monoclinic ZrO2 (P21/c), Au on Zr's site, charge -1 | r2SCAN meta-GGA (remark: such values missed their lab check, which had only other elements) | initial-state Zr 3d binding-energy shift from the perfect crystal (one atom 4.0 Å from the defect's centre) -0.49 eV
ZrSiO4 (I41/amd), Y on Zr's site next to a vacancy of O, charge +1 | r2SCAN meta-GGA (remark: such values missed their lab check, which had only other elements) | initial-state Zr 3d binding-energy shift from the perfect crystal (one atom 3.0 Å from the defect's centre) 0.47 eV
HfZrO$_{4}$ (hafnium zirconate) (Pc), N–Ta complex (N$_\text{O}$–Ta$_\text{Hf}$), polar orthorhombic polymorph, (001) planes occupied alternately by hafnium and zirconium, defect of net charge -2 at the oxygen position 2.13 to 2.25 Å from 2 Hf and 2.13 to 2.26 Å from 2 Zr | r2SCAN meta-GGA (remark: such values missed their lab check, which had only other elements) | initial-state Zr 3d binding-energy shift from the perfect crystal (one atom 4.2 Å from the defect's centre) -0.46 eV